| compound | case | theory | remark | reaction energy (each species adsorbed separately) [eV] |
|---|---|---|---|---|
| the reaction PH3* → PH2* + H* on Al/Cu-terminated η2-CuAl(001) (axes b < c < a) | - | optB88-vdW//rev-vdW-DF2 | not checked against measurements | -0.86 |
| loss of one H atom from adsorbed CH3OH to the Ir(211) surface, leaving CH2OH* and H*, at a CH2CHCH2 precoverage of 1.8 per nm² | surface cell area 1.09 nm² | optB88-vdW//rev-vdW-DF2 | not checked against measurements | -0.69 |
| CH3OH(a) → CH3O(a) + H(a) on Ru(0001) precovered with 1.3 hexafluoroacetylacetonato ligands/nm² | 1.59 nm² cell, hfac: hexafluoroacetylacetonate | r2SCAN+rVV10//rev-vdW-DF2 | not checked against measurements | -0.48 |